{"formula": "orthorhombic Bi3Nb4Zr4Sb", "sg": "No. 38", "xc": "r²SCAN", "mean distance from Bi to its 9 nearest neighbours [Å]": 2.994}
{"formula": "Y8C2Bi3Sb", "sg": "Amm2", "xc": "r²SCAN", "mean distance from Bi to its 9 nearest neighbours [Å]": 3.358}
{"formula": "Zr2Nb2BiSb", "sg": "Cmcm", "xc": "r²SCAN", "mean distance from Bi to its 9 nearest neighbours [Å]": 2.978}